Simulation summary

Formula, Space group, Method, Result
SrFe5OsO11, Pnma, r2SCAN+U, theoretical density 6.15 g/cc; energy above the convex hull of competing phases 23 meV per atom
copper iron rhodium oxide CuFeRh2O5, P-6m2, r2SCAN+U, theoretical density 6.63 g/cc
P2S7, P21/c, r2SCAN+rVV10, theoretical density 2.16 g/cc; energy above the convex hull of competing phases -10 meV per atom; cohesion energy 3.35 eV atom⁻¹
lithium silver fluoride Li2AgF6, P-1, r2SCAN, theoretical density 3.42 g/cc; energy above the convex hull of competing phases 71 meV per atom; cohesion energy 3.16 eV atom⁻¹
MnAlSi, P4/nmm, r2SCAN, theoretical density 4.37 g/cc; energy above the convex hull of competing phases 40 meV per atom; cohesion energy 4.11 eV atom⁻¹; density of states at the Fermi level 0.30 per eV per atom
intermetallic V3Fe5Zn2, P4mm, r2SCAN, theoretical density 7.42 g/cc; energy above the convex hull of competing phases 69 meV per atom; cohesion energy 4.08 eV atom⁻¹; density of states at the Fermi level 0.49 per eV per atom
Cr3CAs, Cmcm, PBEsol, theoretical density 7.39 g/cc; energy above the convex hull of competing phases 62 meV per atom; density of states at the Fermi level 0.81 per eV per atom
In2Ge3Sb2, Imm2, r2SCAN+rVV10, theoretical density 5.60 g/cc; energy above the convex hull of competing phases 86 meV per atom; cohesion energy 3.32 eV atom⁻¹; density of states at the Fermi level 0.07 per eV per atom
CHF3, R3m, optB86b-vdW, theoretical density 1.79 g/cc; energy above the convex hull of competing phases 135 meV per atom
CoGeMoSe6, P2_1/c, r2SCAN+rVV10, theoretical density 5.52 g/cc; energy above the convex hull of competing phases 58 meV per atom; cohesion energy 3.89 eV atom⁻¹; density of states at the Fermi level 0.21 per eV per atom
AlB8, Pm, r2SCAN, theoretical density 2.65 g/cc; energy above the convex hull of competing phases 28 meV per atom; cohesion energy 5.91 eV atom⁻¹; density of states at the Fermi level 0.02 per eV per atom
manganese scandium thorium oxide MnScThO5, Pc, r2SCAN+U, theoretical density 6.94 g/cc; energy above the convex hull of competing phases 78 meV per atom